DFT results

DFT-r2SCAN run on F-43m ZnSe host with phosphorus incorporated at 3.12% of the selenium lattice positions (6.9×10²⁰ cm⁻³), periodically repeated neutral dopants, lattice constants fixed at the undoped r2SCAN values (remark: the same calculation in HSE06 missed its lab check) finished: change from spin-orbit coupling in the optical effective mass (undoped host with as many holes in rigid bands) = 22 %
DFT-r2SCAN run on F-43m GaAs host with calcium incorporated at 3.12% of the gallium lattice positions (6.9×10²⁰ cm⁻³), periodically repeated neutral dopants, lattice constants fixed at the undoped r2SCAN values (remark: the same calculation in HSE06 missed its lab check) finished: change from spin-orbit coupling in the optical effective mass (undoped host with as many holes in rigid bands) = 23 %
DFT-r2SCAN run on F-43m BAs host with germanium incorporated at 1.56% of the boron lattice positions (5.7×10²⁰ cm⁻³), periodically repeated neutral dopants, lattice constants fixed at the undoped r2SCAN values (remark: the same calculation in HSE06 missed its lab check) finished: change from spin-orbit coupling in the optical effective mass (undoped host with as many electrons in rigid bands) = 0.0 %